First-principles data

Compound & Symmetry & System & Functional & Remark & Result \\
\hline
amorphous indium gallium zinc oxide with an atomic ratio of In:Ga:Zn = 5:1:6 & - & hydroxyl's O at interstitial H (charge +1) & LAK ΔSCF on r2SCAN geometries & a learned potential made the glass; some sites include a lasting rearrangement of the glass & scatter (1σ) of the core-level O 1s binding-energy shift (over 16 sites) 0.36 eV \\
gaseous TaCl3I & - & name: trichloroiodotantalum & ωB97X-D3(BJ) & - & Hirshfeld charge on the Ta atom 0.48 e; Hirshfeld charge on each Cl atom -0.13 e; Hirshfeld charge on the I atom -0.08 e; Hirshfeld spin population on the Ta atom 0.77; Hirshfeld spin population on each Cl atom 0.05; Hirshfeld spin population on the I atom 0.07 \\
dissociative electron capture by gaseous TaFCl₄ to give TaFCl₃ + Cl⁻ & - & - & r2SCAN-D4//ωB97X-D3(BJ) & not checked against measurements & thermochemical threshold energy at 0 K 0.41 eV \\
Mo(110)/a-Al₂O₃/Mo(110) (+6.2 O/nm²) & - & Al atom (bonded to 5 O at 1.77 to 1.97 Å; 5.0 Å into the amorphous Al2O3 from the electrode's outer plane) in a stack & PBEsol ΔSCF on r2SCAN geometries & atoms' shifts narrowly missed their lab check; one small model of the interface; the stack has a lower, rebuilt form; the shift's zero is unsure by a few tenths of an eV; the frozen core made Al's shifts 12% off in test molecules & core-level Al 2p binding-energy shift (relative to the mean line 3 to 5.5 Å from the metal in the amorphous Al2O3) 0.36 eV; initial-state part of the Al 2p shift (relative to the mean line 3 to 5.5 Å from the metal in the amorphous Al2O3) 0.24 eV; final-state (screening) part of the Al 2p shift (relative to the mean line 3 to 5.5 Å from the metal in the amorphous Al2O3) 0.12 eV \\
bare Ru(0001) slab & - & F atom (bonded to 3 Ru of the surface; one of 2 alike) of the adsorbed product of the step WF5* → WF4* + F* (earlier: WF6 dissociates at its bond to F), adsorbate coverage of 0.99 per nm² & PBEsol ΔSCF on r2SCAN+rVV10 geometries & its lab check passed, but had no case like this; the product may have lower forms & core-level F 1s binding energy (from the Fermi level, calibrated to one measured line) 683.29 eV \\
Ir(SiH₃)(CO)₃⁺ + CO + 2e⁻ channel in electron ionization of gas-phase Ir(SiH₃)(CO)₄ & - & - & r2SCAN-D4//ωB97X-D3(BJ) & not checked against measurements & thermochemical threshold energy at 0 K 9.76 eV \\
amorphous indium gallium zinc oxide with an atomic ratio of In:Ga:Zn = 2:3:1 & - & O atom (bonded to 3 Ga at 1.84 to 1.95 Å), no defects, quench #2 & r2SCAN with semicore states & such values missed their lab check; a learned potential made the glass & quadrupole coupling C_Q of ¹⁷O 6.10 MHz \\
bare Mo(110) slab & - & O atom (in C10H14CuO4; bonded to C, and to 2 Mo of the surface; O-C 1.32 Å, O-surface Mo 2.17 to 2.22 Å) of the adsorbed product of the step Cu(acac)2 → Cu(acac)* + acac*, adsorbate coverage of 0.89 per nm² & r2SCAN ΔSCF on r2SCAN+rVV10 geometries & not checked against measurements; the product may have lower forms & core-level O 1s binding-energy shift (relative to O bonded to 2 H in gaseous H2O, after adding the adsorbate-free surface's work function) -3.07 eV; initial-state part of the O 1s shift (relative to O bonded to 2 H in gaseous H2O, after adding the adsorbate-free surface's work function) 2.06 eV; final-state (screening) part of the O 1s shift (relative to O bonded to 2 H in gaseous H2O, after adding the adsorbate-free surface's work function) -5.13 eV \\
a-InGaZnO₄ (low density, 5.24 g/cc) & - & O atom (bonded to 1 In, 1 Ga and 1 Zn; 2.42 Å from the defect) at an O vacancy (charge +2; the missing O was bonded to 1 In, 1 Ga and 1 Zn; nearest metals In at 2.3 Å, Zn at 2.4 Å, Ga at 2.8 Å, In at 3.1 Å and Ga at 3.4 Å) & LAK on r2SCAN geometries & such values missed their lab check; a learned potential made the glass & quadrupole coupling C_Q of ¹⁷O 4.68 MHz \\
an O vacancy near the interface of HfO2/SiO2 on Si(001) & - & 1.6 Å into the amorphous HfO2 from interface 2, the first interface of SiO2 with HfO2, at a site bonded to 3 Hf & TASK & one site in one model; one charge is only metastable; the glass itself may hold the carrier; the defect moves or rebonds away from this site; the same calculation in HSE06 missed its lab check & transition level above valence band of Si (+1/0) 1.31 eV; transition level above valence band of Si (0/-1) 1.47 eV \\
gas-phase reaction VO(NH2)3 → VO(NH2)2 + NH2 & - & - & a collision-limit estimate on ωB97M-V//PBE0-D3(BJ) & not checked against measurements & log10 of an upper bound on the high-pressure rate constant in s⁻¹ (200 °C) -13.1; log10 of an upper bound on the high-pressure rate constant in s⁻¹ (300 °C) -7.6; log10 of an upper bound on the high-pressure rate constant in s⁻¹ (400 °C) -3.8 \\
the gas-phase addition MoO2Cl2 + Si2H6 → MoO(SiH3O)(SiH3)Cl2 & - & - & transition-state theory with Eckart tunneling on ωB97M-V//ωB97X-D3(BJ) & not checked against measurements; may be far slower at low pressure & log10 of the rate constant in cm³ molecule⁻¹ s⁻¹ (100 °C, high-pressure limit) -32.9; log10 of the rate constant in cm³ molecule⁻¹ s⁻¹ (200 °C, high-pressure limit) -29.1; log10 of the rate constant in cm³ molecule⁻¹ s⁻¹ (300 °C, high-pressure limit) -26.6; log10 of the rate constant in cm³ molecule⁻¹ s⁻¹ (400 °C, high-pressure limit) -24.8 \\
aluminum nitride (AlN) & - & Ga interstitial migration, path: the lowest for long-range travel within one plane, charge +3 & HSE06 & a rival form or path lies close; not checked against measurements & lowest principal value of the saddle's elastic dipole less the ground state's orientation average (positive if it expands the crystal) 2.2 eV; middle principal value of the saddle's elastic dipole less the ground state's orientation average (positive if it expands the crystal) 6.0 eV; highest principal value of the saddle's elastic dipole less the ground state's orientation average (positive if it expands the crystal) 12.9 eV \\
gas-phase ion-pair formation e⁻ + SiMe3(CH2Ph) → SiMe3⁺ + CH2Ph⁻ + e⁻ & - & - & ωB97M-V//ωB97X-D3(BJ) & not checked against measurements & thermochemical threshold energy at 0 K 8.72 eV \\
amorphous indium gallium zinc oxide with an atomic ratio of In:Ga:Zn = 4:1:1 & - & In atom (neighbours O at 2.12, 2.19, 2.20, 2.28, 2.30 and 2.31 Å; nearest metal Ga at 3.13 Å; 3.01 Å from the defect) at interstitial H (charge 0; as H on metal; nearest metals In at 2.2 Å, In at 2.6 Å, Ga at 2.6 Å, In at 2.7 Å and In at 3.0 Å) & r2SCAN & a learned potential made the glass; the structure isn't a minimum in HSE06; this form is never the stable one in HSE06 & net s spin on the atom (in its PAW sphere) -0.001 electrons; net p spin on the atom (in its PAW sphere) -0.001 electrons; net d spin on the atom (in its PAW sphere) 0.000 electrons \\
SiC & P63mc & 4H polytype, in compression along [2-1-10], other stresses relaxed & r2SCAN & - & transverse strain (along [0001], at 0.8% compressive strain) 0.1 %; transverse strain (along [0001], at 2% compressive strain) 0.1 %; transverse strain (along [0001], at 4% compressive strain) 0.3 %; transverse strain (along [0001], at 6% compressive strain) 0.4 %; transverse strain (along [0001], at 8% compressive strain) 0.5 %; transverse strain (along [0001], at 10% compressive strain) 0.6 % \\
the gas-phase dissociative electron attachment e⁻ + YOF → YF⁻ + O & - & - & ωB97M-V//ωB97X-D3(BJ) & not checked against measurements & thermochemical threshold energy at 0 K 5.92 eV \\
isolated neutral F–La diatomic system & - & b = 0 trajectory on the lowest electronic state found, as a function of relative translational energy & scalar-relativistic MP2 & not checked against measurements & distance of closest approach (at 1000 eV) 0.492 Å \\
fluorinated m-ZrO₂(-111), F areal density 18.0 × 10¹⁴ cm⁻² & - & reaction Zr* + 4 F* + 4 Hhfac(g) → Zr vacancy + Zr(hfac)4(g) + 4 HF(g) at a top Zr atom (originally bonded to already come out onto the surface, 6.4 Å from its site, and has 6 F), 1.33 nm² supercell with the surface rebuilt & r2SCAN+rVV10 & this method missed its lab check on which materials etch; the surface has many rebuilt forms, and lower ones may exist; the surface is metastable, as it has a lower form & overall reaction energy per atom removed 1.92 eV \\
hydroxylated α-cristobalite SiO₂(101) with 4.9 single silanols per nm² & - & reaction O-Hf(C5H5)(NMe2)2* + H → O-Hf(C5H5)(NMe2)* + HNMe2 (ligand's removal by a hydrogen atom; following O-H* + HfCp(NMe2)3 → O-Hf(C5H5)(NMe2)2* + HNMe2; the grafted Hf is bonded to one O of the surface), A = 1.63 nm² per surface cell & r2SCAN+rVV10 & not checked against measurements; other bonds change too & reverse barrier (from the adsorbed products) 1.12 eV; overall barrier (largest rise from any state to a later one, desorption included) 1.13 eV \\
bare CoSi2(111), ending in a Si-Co-Si trilayer & - & N atom (in C2H6N; bonded to 2 C, and to Si of the surface) of reacted Ta(NMe2)5 (split into C8H24N4Ta (on Co and Si) and C2H6N (on Si)), coverage 0.91 per nm² & PBEsol ΔSCF on r2SCAN+rVV10 geometries & not checked against measurements; other products may be lower & core-level N 1s binding-energy shift (relative to N bonded to 2 C and Ta in gaseous Ta(NMe2)5, the mean over its unlike such atoms, after adding the adsorbate-free surface's work function) 0.37 eV \\
Si dangling bond (backed by three O) with added O near the interface of SiO2 on the polar faces of 4H-SiC & - & 4.6 Å inside the amorphous SiO₂ layer from interface 1, which it forms with the Si face ((0001)) of 4H-SiC & HISS & one site in one model; the site was built around H, so may be tight; a lower structure may be missing; the passivant also bonds to other atoms; not checked against measurements & binding energy (positive if bound) relative to a free O atom (charge -1 before and after) 7.69 eV; binding energy (positive if bound) relative to a free O atom (Fermi level at mid-gap of 4H-SiC) 5.32 eV; binding energy (positive if bound) relative to a free O atom (Fermi level at the CBM of 4H-SiC) 7.69 eV \\
SiH3(NEt2) adsorbed on hydroxylated anatase TiO2(001), with 4.7 terminal OH per nm² & - & molecularly adsorbed at 0.78 per nm² & rev-vdW-DF2//r2SCAN+rVV10 & not checked against measurements; the real surface's reconstruction is left out; at best metastable, as a reacted form is lower in r2SCAN+rVV10 & adsorption energy (negative if bound) -0.51 eV \\
Ga-Zn-O in the amorphous phase (Ga:Zn at. ratio 1:5) & - & O atom (neighbours Ga at 1.86 Å (which has 3 O), Zn at 2.02 Å (4 O), Zn at 2.07 Å (4 O), Zn at 2.10 Å (4 O); 2.69 Å from the defect) at an O vacancy (charge +1; the missing O was bonded to 2 Ga and 1 Zn; nearest metals Ga at 1.8 Å, Ga at 2.0 Å, Zn at 2.6 Å, Zn at 3.0 Å and Zn at 3.4 Å) & r2SCAN & a learned potential made the glass; this form is never the stable one in HSE06 & net s spin on the atom (in its PAW sphere) 0.004 electrons; net p spin on the atom (in its PAW sphere) 0.048 electrons \\
gas-phase ion-pair formation e⁻ + SiMe3(dmae) → SiMe2(dmae)⁺ + CH3⁻ + e⁻ & - & dmae: 2-dimethylaminoethoxo & PBE0-D3(BJ)//ωB97X-D3(BJ) & not checked against measurements & thermochemical threshold energy at 0 K 7.73 eV \\
gaseous triisopropylaluminium (Al(iPr)3) & - & C atom (bonded to H, 2 C and Al; one of 3 alike), isolated gas-phase molecule & RPBE ΔSCF on r2SCAN+rVV10 geometries & its lab check passed, but lacked some of these elements & core-level C 1s binding energy (from the vacuum level, calibrated to one measured line) 289.29 eV; core-level C 1s binding-energy shift (relative to C bonded to 4 H in gaseous CH4) -1.55 eV \\
4H-SiC (P63mc) with Ga on 1.56% of the C sites (7.6×10²⁰ cm⁻³) & - & periodic array of neutral dopants, site beside 4 Si (hexagonal), at the undoped r2SCAN lattice, site symmetry 3m, no spin-orbit coupling & LAK on r2SCAN geometries & not checked against measurements; another form is close in energy, and other methods may prefer it & theoretical mean energy of the minority-spin Ga p level in the gap (above the valence band edge) 1.20 eV; theoretical bottom of the minority-spin Ga p level in the gap (above the valence band edge) 0.87 eV; theoretical top of the minority-spin Ga p level in the gap (above the valence band edge) 1.55 eV; filling of the minority-spin Ga p level in the gap 67 %; share on Ga of the minority-spin Ga p level in the gap 30 % \\
clean TiSi₂(001) with the C54 structure & - & reaction Hf(NEtMe)4 → Hf(NEtMe)3* + NEtMe* (with further changes of bonds; Hf(NEtMe)4 = tetrakis(ethylmethylamido)hafnium), 1.57 nm² supercell, gas pressure 10 Pa & transition-state theory on rev-vdW-DF2//r2SCAN+rVV10 & this method missed its lab check on sticking probabilities; includes a rearrangement of the surface; its electronic state is in doubt; other bonds change too; the saddle may be that of another motion; the slab has a lower form & log10 of the rate constant of the reaction from the adsorbed state in s⁻¹ (250 °C) 9.7 \\
polar orthorhombic HfO₂ & Pca2₁, No. 29 & B substituting for Hf (BHf) & r2SCAN & - & distance from the B atom to its nearest neighbour, O (charge +3) 1.41 Å; displacement of the B atom from the lattice site (charge +3) 1.12 Å; distance from the B atom to its nearest neighbour, O (charge +2) 1.45 Å; displacement of the B atom from the lattice site (charge +2) 1.06 Å; distance from the B atom to its nearest neighbour, O (charge 0) 1.37 Å; displacement of the B atom from the lattice site (charge 0) 1.25 Å \\
(Ca, Si)-codoped w-GaN with Ca on 16.7% and Si on 16.7% of cation sites & - & zero stress, one Ga₃₂Ca₈Si₈N₄₈ special quasirandom structure (SQS), single-domain & r2SCAN & not checked against measurements & piezoelectric constant e31 -0.45 C/m²; piezoelectric constant e15 -0.29 C/m²; piezoelectric constant e31,f of a clamped film -0.65 C/m² \\
gaseous Pt(CO) & - & name: carbonylplatinum & PBE0-D3(BJ)//ωB97X-D3(BJ) & not checked against measurements & vertical ionization energy 9.21 eV; vertical electron affinity 1.09 eV; adiabatic electron affinity 1.14 eV; anion vertical detachment energy 1.15 eV \\
reaction of IrF₆ with HCl to form IrClF₅ and HF in the gas phase & - & - & PW6B95-D3(BJ)//ωB97X-D3(BJ) & the same calculation in ωB97M-V missed its lab check on activation energies; one step's saddle wasn't found in DFT; strong spin-orbit coupling is left out & transition-state enthalpy at 298 K (relative to the separated reactants, quartet path, step 2 of 2) 113.8 kJ/mol \\